DFT results

When the (001) surface of Tb15P14 [I4/m] is calculated with r2SCAN meta-GGA, the surface energy γ is 0.82 J m⁻².

We ran r2SCAN meta-GGA on Au1 Pb4 Pt3(10-10) [P-3m1, no. 164] and found that its surface energy γ is 0.62 J m⁻².

We ran r2SCAN meta-GGA on the (122) surface of W3Ir2Pt3 [Amm2] and found that its surface energy γ is 2.78 J m⁻².

We ran r²SCAN+rVV10 on S5 Te4(110) [C2, no. 5] and found that its surface energy γ is 0.21 J m⁻².

We ran r²SCAN+rVV10 on B1 N1 O1 Pd1 Sr2(111) [P4/nmm, no. 129] and found that its surface energy γ is 0.88 J m⁻².

We ran r2SCAN meta-GGA on Ce1 O4 Th1(111) [I41/amd, no. 141] and found that its surface energy γ is 1.07 J m⁻².

When C2 Sc1 V2(01-15) [R-3m, no. 166] is calculated with r2SCAN meta-GGA, the surface energy γ is 1.90 J m⁻².

When the (10-10) surface of ThRuZnH2 [P63/mmc] is calculated with DFT (PBEsol), the surface energy γ is 1.35 J m⁻².

We ran r2SCAN meta-GGA on Nb4 S4 Ta1(10-1) [Pm, no. 6] and found that its surface energy γ is 1.32 J m⁻².

When Ge1 Ti3(130) [Cmcm, no. 63] is calculated with r2SCAN meta-GGA, the surface energy γ is 1.78 J m⁻².

We ran r2SCAN meta-GGA on O8 Rb1 V3(100) [P21/m, no. 11] and found that its surface energy γ is 0.20 J m⁻².

When Al1 Re4 Ta3(103) [I4/mmm, no. 139] is calculated with DFT (PBEsol), the surface energy γ is 3.54 J m⁻².

We ran r²SCAN+U on the (001) surface of NiAl4GeO9 [Cc] (remark: may be polar) and found that its surface energy γ is 1.81 J m⁻².

When the (001) surface of KTlCS3 [Cc] is calculated with r²SCAN+rVV10, the surface energy γ is 0.33 J m⁻².

We ran r2SCAN meta-GGA on B20 rhodium monosilicide(201) and found that its surface energy γ is 1.74 J m⁻².

When the (100) surface of La3P2N [Pnma] is calculated with r2SCAN meta-GGA, the surface energy γ is 0.83 J m⁻².